Calculated properties

[HSE06 ΔSCF on r2SCAN geometries] reduced-density amorphous InGaZnO4 (ρ = 4.75 g cm⁻³), nearest metal to an H on metal at interstitial H (charge -1) (remark: not checked against measurements; a learned potential made the glass; without the cell's charged background, about 0.2 eV higher per unit of positive charge; some sites aren't minima in HSE06; some sites include a lasting rearrangement of the glass; most sites probably have a lower form): lower end of the range of In 3d binding-energy shifts ΔE_b at 10 In sites (zero at the In mean of the film without defects) = -0.68 eV, In 3d core-level shift (CLS) from the mean In 3d BE of the defect-free film, maximum across the 10 sites that are In = 0.48 eV, In 3d core-level binding energy shift relative to the In average in the defect-free film, averaged over the 6 sites bonded to 4 O and 1 H = -0.27 eV, In 3d core-level binding energy shift relative to the In average in the defect-free film, averaged over the 3 sites bonded to 5 O and 1 H = -0.13 eV